Calculated properties

With r²SCAN-D4//ωB97X-D3(BJ), we obtain for the gas-phase ion-pair formation e⁻ + CH2tBu → tBu⁺ + CH2⁻ + e⁻ (parent molecule: neopentyl radical) (remark: not checked against measurements) a thermochemical threshold energy at 0 K of 9.96 eV.
With ωB97M-V//ωB97X-D3(BJ), we obtain for the gas-phase dissociative electron attachment e⁻ + WMe3 → WMe2 + CH3⁻ (remark: not checked against measurements) a thermochemical threshold energy at 0 K of 2.97 eV.
With r²SCAN-D4//ωB97X-D3(BJ), we obtain for the gas-phase dissociative ionization e⁻ + SnMeCl2 → SnMeCl + Cl⁺ + 2 e⁻ (remark: not checked against measurements) a thermochemical threshold energy at 0 K of 15.73 eV.
Calculations on the gas-phase dissociative ionization e⁻ + ZnMe(SiCl3) → ZnMe⁺ + SiCl3 + 2 e⁻ with ωB97M-V//ωB97X-D3(BJ) (remark: not checked against measurements) yield a thermochemical threshold energy at 0 K of 10.41 eV.